First-principles data

[transition-state theory on optB88-vdW//r²SCAN+rVV10 (no better than guessing on published processes)] TiSi₂(001) (C54, bare) vs. HfO₂ (amorphous, 6.7 OH/nm²), initial uptake of tetrakis(dimethylamido)hafnium after the inhibitor acetylacetone (enol) (100 Pa; a layer with a one-molecule gap in each cell wherever it stays), gas-phase precursor at a pressure of 10 Pa (remark: r2SCAN+rVV10 missed its lab check on sticking probabilities; first steps on ideal surfaces, not a film's selectivity; one patch of a glass that a learned potential made; the limits are for a further step that takes 1 s or no time; the slab has a lower form; this approach missed its lab check on selectivity; uptake on HfO2 is rough; uptake on TiSi2(001) may be too low): lower limit of log10 of the uptake rate on TiSi₂(001) over that on HfO₂ at 150 °C = 4.8, upper estimate of the log10 relative uptake rate, TiSi₂ (001) versus HfO₂, at 150 °C = 15.5